DFT results

With r2SCAN+U, we obtain for CaPuGe₂O₇ (C2, #5) a 4p orbital population per Ge atom (occupied states) of 1.0, a centroid of the occupied Ge 4p PDOS (E_VBM = 0) of -4.38 eV, a 2p orbital population per O atom (occupied states) of 5.0 and a centroid of the occupied O 2p PDOS (E_VBM = 0) of -2.66 eV.

With r²SCAN, we obtain for La₄AuGaO (Cmcm, #63) a 4s orbital population per Ga atom (occupied states) of 1.2, a mean energy of the filled gallium 4s states measured from the Fermi level of -5.76 eV, a 4p orbital population per Ga atom (occupied states) of 2.3, a mean energy of the filled gallium 4p states measured from the Fermi level of -1.15 eV, a 2p orbital population per O atom (occupied states) of 4.7 and a mean energy of the filled oxygen 2p states measured from the Fermi level of -5.20 eV.

Calculations on YTiGe₃ (P6₃/mmc, #194) with r²SCAN yield a 4p orbital population per Ge atom (occupied states) of 2.9 and a mean energy of the filled germanium 4p states measured from the Fermi level of -3.42 eV.

With r²SCAN, we obtain for Ti4C2SbSe (P-6m2) a 3d orbital population per Ti atom (occupied states) of 2.9, a mean energy of the filled titanium 3d states measured from the Fermi level of -2.79 eV, a 2p orbital population per C atom (occupied states) of 3.4, a mean energy of the filled carbon 2p states measured from the Fermi level of -3.61 eV, a 5s orbital population per Sb atom (occupied states) of 1.6 and a mean energy of the filled antimony 5s states measured from the Fermi level of -10.09 eV.

Calculations on CaPtGe2Si (I4mm) with r²SCAN yield a 3p orbital population per Si atom (occupied states) of 3.0 and a mean energy of the filled silicon 3p states measured from the Fermi level of -3.87 eV.

With r²SCAN, we obtain for AuCrS₂ (R3m, #160) a 5d orbital population per Au atom (occupied states) of 9.7, a centroid of the occupied Au 5d PDOS (E_VBM = 0) of -3.09 eV, a 3d orbital population per Cr atom (occupied states) of 4.7, a centroid of the occupied Cr 3d PDOS (E_VBM = 0) of -2.30 eV, a 3p orbital population per S atom (occupied states) of 4.7 and a centroid of the occupied S 3p PDOS (E_VBM = 0) of -3.57 eV.

With r²SCAN, we obtain for Zr₃NiPt₂ZnAl₂ (Amm2, #38) a 4d orbital population per Zr atom (occupied states) of 3.1, a mean energy of the filled zirconium 4d states measured from the Fermi level of -2.61 eV, a 3d orbital population per Ni atom (occupied states) of 8.9, a mean energy of the filled nickel 3d states measured from the Fermi level of -2.17 eV, a 5d orbital population per Pt atom (occupied states) of 8.8 and a mean energy of the filled platinum 5d states measured from the Fermi level of -4.22 eV.

Calculations on C16H12Mn3N2O16 (P-1) with r2SCAN+rVV10 yield a 2p orbital population per C atom (occupied states) of 2.2, a centroid of the occupied C 2p PDOS (E_VBM = 0) of -6.48 eV, a 2p orbital population per O atom (occupied states) of 4.8 and a centroid of the occupied O 2p PDOS (E_VBM = 0) of -4.93 eV.

Calculations on Ag₂Zn (I4/mmm, #139) with r²SCAN yield a 4d orbital population per Ag atom (occupied states) of 9.9, a mean energy of the filled silver 4d states measured from the Fermi level of -5.10 eV, a 3d orbital population per Zn atom (occupied states) of 10 and a mean energy of the filled zinc 3d states measured from the Fermi level of -7.80 eV.

Calculations on Ti₁₀Sn₃Sb₃ (P-62m, #189) with r²SCAN yield a 3d orbital population per Ti atom (occupied states) of 3.0, a mean energy of the filled titanium 3d states measured from the Fermi level of -1.49 eV, a 5s orbital population per Sn atom (occupied states) of 1.4, a mean energy of the filled tin 5s states measured from the Fermi level of -8.15 eV, a 5p orbital population per Sn atom (occupied states) of 3.2 and a mean energy of the filled tin 5p states measured from the Fermi level of -3.09 eV.

With r2SCAN+U, we obtain for HgFePuO₆ (P-31c, #163) a 5f orbital population per Pu atom (occupied states) of 4.7, a centroid of the occupied Pu 5f PDOS (E_VBM = 0) of -2.18 eV, a 2p orbital population per O atom (occupied states) of 4.7 and a centroid of the occupied O 2p PDOS (E_VBM = 0) of -2.68 eV.

With r2SCAN+rVV10, we obtain for CsIn₄I₅ (C2/m, #12) a 5p orbital population per Cs atom (occupied states) of 6.0, a centroid of the occupied Cs 5p PDOS (E_VBM = 0) of -8.55 eV, a 5s orbital population per In atom (occupied states) of 1.9, a centroid of the occupied In 5s PDOS (E_VBM = 0) of -3.11 eV, a 5p orbital population per In atom (occupied states) of 1.0 and a 5p orbital population per I atom (occupied states) of 5.3.

Calculations on GaCrSbO6 (P42nm) with r2SCAN+U yield a 5s orbital population per Sb atom (occupied states) of 0.7, a centroid of the occupied Sb 5s PDOS (E_VBM = 0) of -8.37 eV, a 5p orbital population per Sb atom (occupied states) of 1.0, a centroid of the occupied Sb 5p PDOS (E_VBM = 0) of -5.01 eV, a 2p orbital population per O atom (occupied states) of 5.0 and a centroid of the occupied O 2p PDOS (E_VBM = 0) of -2.94 eV.

With r2SCAN+rVV10, we obtain for Cs₂HgIn₂Cl₆ (P-1, #2) a 5p orbital population per In atom (occupied states) of 1.5, a 3p orbital population per Cl atom (occupied states) of 5.5 and a centroid of the occupied Cl 3p PDOS (E_VBM = 0) of -2.24 eV.

With r²SCAN, we obtain for Na₂Cd(SeO₄)₂·2H₂O (P2₁/c, #14) a 2p orbital population per O atom (occupied states) of 5.0 and a centroid of the occupied O 2p PDOS (E_VBM = 0) of -2.34 eV.

With r²SCAN, we obtain for MgZnSi (F-43m, #216) a 3d orbital population per Zn atom (occupied states) of 10, a mean energy of the filled zinc 3d states measured from the Fermi level of -7.86 eV, a 3p orbital population per Si atom (occupied states) of 4.4 and a mean energy of the filled silicon 3p states measured from the Fermi level of -3.09 eV.

Calculations on C₂₄H₃₄CoN₂O₁₀ (P-1, #2) with r2SCAN+rVV10 yield a 2p orbital population per C atom (occupied states) of 2.6, a centroid of the occupied C 2p PDOS (E_VBM = 0) of -5.73 eV, a 2p orbital population per O atom (occupied states) of 4.7 and a centroid of the occupied O 2p PDOS (E_VBM = 0) of -4.91 eV.

Calculations on ScAl (Pbam, #55) with r²SCAN yield a 3d orbital population per Sc atom (occupied states) of 1.9, a mean energy of the filled scandium 3d states measured from the Fermi level of -1.76 eV, a 3p orbital population per Al atom (occupied states) of 2.5 and a mean energy of the filled aluminum 3p states measured from the Fermi level of -2.67 eV.

With r2SCAN+rVV10, we obtain for La₂Fe₃ (P-3m1, #164) a 5d orbital population per La atom (occupied states) of 2.4, a mean energy of the filled lanthanum 5d states measured from the Fermi level of -1.53 eV, a 4f orbital population per La atom (occupied states) of 0.1, a mean energy of the filled lanthanum 4f states measured from the Fermi level of -1.33 eV, a 3d orbital population per Fe atom (occupied states) of 6.7 and a mean energy of the filled iron 3d states measured from the Fermi level of -2.43 eV.

Calculations on MgHgSi₂P₄ (I-4, #82) with r²SCAN yield a 5d orbital population per Hg atom (occupied states) of 9.9, a centroid of the occupied Hg 5d PDOS (E_VBM = 0) of -6.71 eV, a 3p orbital population per Si atom (occupied states) of 2.4, a 3p orbital population per P atom (occupied states) of 4.1 and a centroid of the occupied P 3p PDOS (E_VBM = 0) of -2.67 eV.

Calculations on C₁₂H₉BrN₂O₂S (P-1, #2) with r2SCAN+rVV10 yield a 2p orbital population per N atom (occupied states) of 3.7, a centroid of the occupied N 2p PDOS (E_VBM = 0) of -6.37 eV, a 3p orbital population per S atom (occupied states) of 1.4, a centroid of the occupied S 3p PDOS (E_VBM = 0) of -8.59 eV, a 4p orbital population per Br atom (occupied states) of 5.0 and a centroid of the occupied Br 4p PDOS (E_VBM = 0) of -3.24 eV.

Calculations on SrSb₆S₈I₄ (P-1, #2) with r2SCAN+rVV10 yield a 5s orbital population per Sb atom (occupied states) of 1.8, a centroid of the occupied Sb 5s PDOS (E_VBM = 0) of -8.09 eV, a 5p orbital population per Sb atom (occupied states) of 2.4, a 3p orbital population per S atom (occupied states) of 4.6, a centroid of the occupied S 3p PDOS (E_VBM = 0) of -2.52 eV and a 5p orbital population per I atom (occupied states) of 5.3.

With r²SCAN, we obtain for Li₃ScNp₂Se₆ (C2/m, #12) a 3d orbital population per Sc atom (occupied states) of 1.6, a 6d orbital population per Np atom (occupied states) of 2.0, a 5f orbital population per Np atom (occupied states) of 4.2, a centroid of the occupied Np 5f PDOS (E_VBM = 0) of -0.72 eV, a 4p orbital population per Se atom (occupied states) of 4.8 and a centroid of the occupied Se 4p PDOS (E_VBM = 0) of -3.10 eV.

With r2SCAN+U, we obtain for Fr₂PuO₅ (P4/mmm, #123) a 6d orbital population per Pu atom (occupied states) of 1.7, a mean energy of the filled plutonium 6d states measured from the Fermi level of -3.79 eV, a 5f orbital population per Pu atom (occupied states) of 4.9, a mean energy of the filled plutonium 5f states measured from the Fermi level of -2.11 eV, a 2p orbital population per O atom (occupied states) of 4.5 and a mean energy of the filled oxygen 2p states measured from the Fermi level of -2.36 eV.